Computed values

Compound  Symmetry  System  Theory  Result
MgIn4SnS8  R3m  -  DFT-r2SCAN  mean Bader effective charge QB of Mg 1.68 e; mean Bader effective charge QB of In 1.43 e; mean Bader effective charge QB of Sn 1.16 e; mean Bader effective charge QB of S -1.07 e
BaEuMnS3  Cmcm  -  r2SCAN+rVV10  saturation magnetization 0.15 T; spin polarization at EF 100 %
RbGd2Ag3Te5  Cmcm  -  r2SCAN+rVV10  density of states effective mass for electrons 1.4 m_e; conduction band effective density of states Nc at room temperature 4.3e+19 cm^-3; energy distance to the next-lowest conduction band with the same spin orientation 0.00 eV; effective mass (holes) 0.43 m_e; effective hole mass for density of states calculations 0.58 m_e; effective density of states at the valence band edge at room temperature 1.1e+19 cm^-3
Ba6SnGe2  Immm  -  r2SCAN shifted to the HSE06 gap  calculated energy difference ΔE (absorption onset minus band gap) 0.25 eV; threshold energy for direct absorption of 10 per micrometer 0.95 eV; direct optical absorption coefficient α at λ = 589 nm 48 per μm; ideal PCE at 0.5 μm absorber thickness (direct transitions only) 11.7 %
Ti2NiPdAu2Al2  P-4m2  -  DFT-r2SCAN  principal component of the electric field gradient at the titanium site -0.41 ×10²¹ V/m²; electric field gradient asymmetry η at the titanium nucleus 0.79; magnitude of e²qQ/h at the Ti site 2.46 MHz; highest pure quadrupole resonance frequency of titanium 0.492 MHz; principal component of the electric field gradient at the nickel site 0.21 ×10²¹ V/m²; electric field gradient asymmetry η at the nickel nucleus 0.00
Rb4H2S  I41/amd  -  r2SCAN+rVV10  density of states effective mass for electrons 9.5 m_e; conduction band effective density of states Nc at room temperature 7.3e+20 cm^-3; energy separation to the next conduction band 0.07 eV; effective mass (holes) 19 m_e; effective hole mass for density of states calculations 22 m_e; effective density of states at the valence band edge at room temperature 2.5e+21 cm^-3
Ca3Cu8Zn  R3m  -  DFT-r2SCAN  ΔHf -0.07 eV per atom
Y3Pd4  R-3  -  DFT-r2SCAN  average QTAIM atomic volume of Y 15.0 Å³; average QTAIM atomic volume of Pd 24.7 Å³
Ni3Cr(PO4)4  Pm  -  r2SCAN+U  average QTAIM atomic volume of Ni 8.3 Å³; average QTAIM atomic volume of Cr 7.2 Å³; average QTAIM atomic volume of P 2.8 Å³; average QTAIM atomic volume of O 13.3 Å³
ordered Zr0.75Ti0.25  P63/mmc  -  DFT-r2SCAN  volume 21.9 Å^3/atom
Y2MnScS6  P21/c  -  r2SCAN shifted to the HSE06 gap  RI at 589 nm (6° from the c axis) 2.82; refractive index at 589 nm in a direction 38° from the a axis 3.04; 589 nm refractive index along an indicatrix axis inclined at 14° to b 3.16
Sc6Ni5Sn  Cmmm  -  DFT-r2SCAN  mean ε2 over 800–2500 nm (interband only, no Drude term) 19
La2Mg15Ag2  R-3m  -  DFT-r2SCAN  reflectance trough wavelength 490 nm; R_min at the reflectivity dip 62 %
Mg2Rh3Bi  P-3m1  -  DFT-r2SCAN  ρλ figure of merit along the worst transport axis 21.3 ×10⁻¹⁶ Ω m²
TeAt3  C2/m  -  r2SCAN+rVV10  Te 5s orbital occupancy per atom 1.9; mean energy of the filled tellurium 5s states measured from the valence band edge -11.29 eV; Te 5p orbital occupancy per atom 3.8; mean energy of the filled tellurium 5p states measured from the valence band edge -3.22 eV; At 6p orbital occupancy per atom 5.0; mean energy of the filled astatine 6p states measured from the valence band edge -2.00 eV
Y4Te3S4  C2/m  -  DFT-HSE06  calculated smallest direct gap 2.10 eV; calculated band-gap energy (incl. SOC) 2.01 eV; calculated minimum direct band gap with spin-orbit coupling 2.03 eV
SrLa5Au6  Cmmm  -  DFT-r2SCAN  CIELAB lightness L* 84; CIE 1976 a* coordinate -7; b* 21; colour coordinate C* (CIELAB) 22
Ti4Ta2NbMo2  P-1  -  DFT-r2SCAN  elastic modulus c24 7.9 GPa; elastic modulus c25 -8.0 GPa; elastic modulus c26 -3.4 GPa; elastic modulus c34 -6.3 GPa; elastic modulus c35 5.6 GPa; elastic modulus c36 -10.5 GPa
Ba4Ir3TaO12  R-3m  193Ir Mössbauer spectrum  DFT-r2SCAN  average isomer shift relative to Ir metal -1.26 mm/s
RbSrInCl6  P-31c  -  r2SCAN+rVV10  energy above the hull (EAH) 52 meV/atom; E_coh 3.60 eV per atom; D_calc 2.84 g/cm³
Ca3PdAu2Sn3  P-62m  -  DFT-r2SCAN  optical reflectivity R at 450 nm 49 %; optical reflectivity R at 550 nm 55 %; optical reflectivity R at 633 nm 58 %; optical reflectivity R at 650 nm 59 %
Th3Sb2N2  C2/m  -  DFT-r2SCAN  average QTAIM atomic volume of Th 22.1 Å³; average QTAIM atomic volume of Sb 39.1 Å³; average QTAIM atomic volume of N 14.8 Å³
Mn3F8  Cc  -  DFT-HSE06  calculated smallest direct gap 3.05 eV
Ca2Pd3As3  Immm  -  DFT-r2SCAN  Ca 3d PDOS at EF (states/eV/Ca atom) 0.17; Pd 4d PDOS at EF (states/eV/Pd atom) 0.31; As 4s PDOS at EF (states/eV/As atom) 0.025; As 4p PDOS at EF (states/eV/As atom) 0.36